PET-OMat-S (machine-learned potential) run on wurtzite AlN (P63mc), Ru substituting for Al, 1 in 36 finished: substitution energy = 6.4 eV